Crystal	System	Theory	Remark	¹⁷O quadrupolar coupling constant C_Q [MHz]
amorphous InGaZnO4	O atom (bonded to 1 In, 1 Ga and 1 Zn; to 1 In, 1 Ga and 2 Zn without the defect; 3.28 Å from the defect) at an O vacancy (charge +2; the missing O was bonded to 1 In, 1 Ga and 2 Zn; nearest metals Ga at 2.0 Å, Zn at 2.1 Å, Zn at 2.2 Å, In at 2.4 Å and Ga at 3.5 Å)	LAK on r²SCAN geometries	such values missed their lab check; a learned potential made the glass	3.95